When the product complex of the gas-phase protolysis Sc(Me-amd)Cp2 + HI → Sc(Me-amd)CpI + CpH (singlet; Me-amd: N,N'-dimethylacetamidinate) is calculated with r2SCAN-D4//ωB97X-D3(BJ) (remark: not checked against measurements), the ΔH_298 with respect to the isolated reactants is -51.1 kJ mol⁻¹. When the etch step *TaF + *F → TaF2(g) (the Ta is an adatom, and takes F from the terrace) on (110) surface of tantalum carrying 3.3 F per nm² on the terrace (surface area of 1.23 nm² per cell) is calculated with r2SCAN+rVV10, the ΔZPE‡ is -0.02 eV. When H at an interstitial site near the interface between (0001)-oriented 4H-SiC and its Al₂O₃ overlayer (2.4 Å from interface 2 on the amorphous Al₂O₃ side, C face (0001̄) of 4H-SiC, q = +1: 1 O bonds, q = -1: 2 Al bonds) is calculated with HISS (remark: one site in one model; its depth differs with its charge; the same calculation in HSE06 missed its lab check), the (+1/-1) charge transition level above the VBM of 4H-SiC is 2.16 eV. When the gas-phase oxidative addition Co(CO)3 + CH3OH → CoH(CH3O)(CO)3 is calculated with CCSD(T)//ωB97X-D3(BJ) (remark: the same calculation in ωB97M-V missed its lab check on activation energies; a large T1 diagnostic; its basis overbinds saddles with such heavy atoms, so the barrier is probably too low), the ΔH‡ (298 K, doublet path, vs. separated reactants) is 58.3 kJ mol⁻¹. We ran r2SCAN+rVV10 on a freestanding (100)-oriented nonpolar Pbcn ZrO₂ thin film with a thickness of 6 cation layers (Miller indices based on a 5.0 × 5.6 × 5.2 Å unit cell, relaxed in-plane lattice constants, areas taken before relaxation, unpassivated) (remark: this method missed its lab check; the Pbcn crystal isn't quite a minimum; the film left that phase as it relaxed, and what it became depends on the search) and found that its cation interlayer relaxation Δd_1,2 vs. bulk (counted from the surface inward, top and bottom averaged) is -11.8 %, its cation interlayer relaxation Δd_2,3 vs. bulk (counted from the surface inward, top and bottom averaged) is 11.8 % and its cation interlayer relaxation Δd_3,4 vs. bulk (counted from the surface inward, top and bottom averaged) is -10.1 %. When the reaction AsH3(g) → AsH2* + H* (dissociative adsorption; AsH2 goes to the Ga atom and H to the N atom) at two bonded surface atoms (bare Ga and bare N) on clean (110)-oriented GaAs surface (A = 1.35 nm² per surface cell) is calculated with transition-state theory on HSE06-D3(BJ)//r2SCAN+rVV10 (remark: r2SCAN+rVV10 missed its lab check on barriers), the log rate (base 10, s⁻¹ per free site) with the gas at 1 Torr as the initial state, at 400 °C is 1.9, the log rate (base 10, s⁻¹ per free site) with the gas at 1 Torr as the initial state, at 550 °C is 2.1, the log rate (base 10, s⁻¹ per free site) with the gas at 1 Torr as the initial state, at 700 °C is 2.3, the log10 of the rate constant in s⁻¹ from the adsorbed state at 400 °C is 6.2, the log10 of the rate constant in s⁻¹ from the adsorbed state at 550 °C is 7.4 and the log10 of the rate constant in s⁻¹ from the adsorbed state at 700 °C is 8.3. We ran LAK with a full core hole on r2SCAN geometries on an O atom (neighbours Ga at 1.89 Å (which has 4 O), Ga at 1.90 Å (4 O), Ga at 1.99 Å (4 O), Zn at 2.48 Å (4 O); 2.62 Å from the defect) at an O vacancy (charge +2; the missing O was bonded to 1 Ga and 3 Zn; nearest metals Ga at 2.2 Å, Zn at 2.7 Å, Zn at 2.8 Å, Zn at 2.8 Å and Zn at 3.1 Å) in a-GaZnO (Ga:Zn = 1:1) (broadened by 1 eV, energy scale aligned to the experimental peak of ZnO) (remark: such values missed their lab check; a learned potential made the glass; includes a lasting rearrangement of the glass) and found that its oxygen K-edge photoabsorption onset (defined by σ reaching 0.25 Mb) is 533.15 eV, its centre of gravity of the oxygen K-edge X-ray absorption spectrum over 528–548 eV is 538.24 eV and its oxygen K-shell absorption peak energy Ep (only peak) is 534.7 eV. When tetragonal (P42/nmc) Hf0.5Zr0.5O2 with Ba on 3.12% of the cation sites and compensating vacancies on 1.56% of the O sites (clamped to the polar phase's (111) plane at +3% biaxial strain, in its own lowest orientation, one quasi-random Zr16Hf15BaO63 cell) is calculated with LDA (remark: the same calculation in r2SCAN+rVV10 missed its lab check; the tetragonal cell is distorted, and is tetragonal only on average), the relative energy with respect to the ferroelectric Pca2_1 film is 10.0 meV per formula unit. We ran r2SCAN on r2SCAN+rVV10 geometries on a surface Zn atom (bonded to 4 O; 1.3 Å below the adsorbate-free surface's top heavy atom; one of 2 alike) beside the adsorbed product of the step O-SnMe3* + H2O → O-SnMe2(OH)* + CH4 (earlier: SnMe4 binds at O-H and loses Me as CH4) on hydroxylated wurtzite ZnO(0001) (5.6 bridging OH/nm²) (surface coverage 0.92 nm⁻²) (remark: the slab has an unscreened polarization field; the product may have lower forms) and found that its Q_Bader of Zn (ground state) is 1.28 e, its Bader charge of Zn with the core hole (hole charge included) is 1.84 e and its CLS_max − CLS_min for Zn 2p3/2 over like atoms (initial state) is 0.16 eV. When COOH(ads) → CO(ads) + OH(ads) on mixed-terminated (Si/Ti) Ti₅Si₃(0001) is calculated with rev-vdW-DF2 (remark: this method missed its lab check; the program warned about an electronic state), the barrier height from the adsorbed reactant to the transition state is 0.17 eV. We ran B3LYP-D4/C-PCM on the second transition state in the aqueous cleavage of the Zr-N bond of Zr(OH)₃-NHZr(OH)₃ (a cluster model of the oxidised surface of a nitride of Zr) by H₃PO₄ (3 further explicit waters, etchant at 1 mol/L, a path on which the metal first binds the new group; at this point: Zr-N breaks) and found that its Zr–N distance to the leaving group is 3.479 Å and its imaginary frequency magnitude is 68 cm⁻¹. When Br-substituted CdTe (F-43m, 1.56% Br occupancy on the Te site, 2.3×10²⁰ cm⁻³) (neutral dopant repeated periodically, cell clamped at the dopant-free r2SCAN+rVV10 lattice, SO coupling ignored) is calculated with TASK on r2SCAN geometries (remark: the same calculation in HSE06 missed its lab check), the computed bandgap shift upon doping, measured between the host-like band edges is -0.041 eV. When the reactant complex of the gas-phase abstraction Ru(Me-amd)2(CO)2 + CH3 → Ru(CH3NC(CH2)NCH3)(Me-amd)(CO)2 + CH4 (doublet; Me-amd: N,N'-dimethylacetamidinate) is calculated with ωB97X-D3(BJ), the entropy difference ΔS vs. free reactants (298 K, 1 bar) is -100.4 J/(mol K), the overall charge on the first reactant's atoms by Hirshfeld (stockholder) partitioning is 0.00 e and the total spin population on the atoms of the first reactant is 0.02. When Al on Ga's site with added F near the interface of amorphous HfO2 on amorphous InGaZnO4 (1.0 Å into the amorphous InGaZnO4 from interface 1) is calculated with HSE06 (remark: one site in one model; the passivant doesn't stay bonded at the defect), the total spin moment in charge state 0 is 1 μ_B and the maximum Hirshfeld spin moment on a single atom (O), charge state 0 is 0.67 μ_B. When an O atom (bonded to 1 Ga and 2 Zn; to 1 In, 1 Ga and 2 Zn without the defect; 3.09 Å from the defect) at an O vacancy holding two H (charge +2; as one H on metal and a hydroxyl; the missing O was bonded to 3 In and 1 Zn; nearest metals Zn at 1.9 Å, In at 2.1 Å, In at 2.2 Å, Ga at 3.7 Å and In at 3.8 Å) in amorphous In-Ga-Zn oxide (In:Ga:Zn = 2:1:2) is calculated with r2SCAN (remark: not checked against measurements; a learned potential made the glass; without the cell's charged background, about 0.2 eV higher per unit of positive charge; with the core hole its sign may differ), the O 1s binding energy shift without final-state effects, relative to the O average in the defect-free film is 0.32 eV and the defect-induced initial-state shift in the O 1s binding energy of the same atom is -0.10 eV. We ran DD-PBE0 on HSE06 geometries on Os on Si's site in 4H-SiC (P63mc) (4H polytype, charge -1, spin 1/2, on the hexagonal site of Si, about Cs symmetry, nucleus: Os with 4 C at 2.00 to 2.06 Å, part of the defect and with the most spin) (remark: transition-metal guests' couplings missed their lab check; the orbital term is left out, and may be large; the isotropic part lacks core polarization) and found that its b(¹⁸⁹Os) (with A∥ = a + 2b) is 77.9 MHz.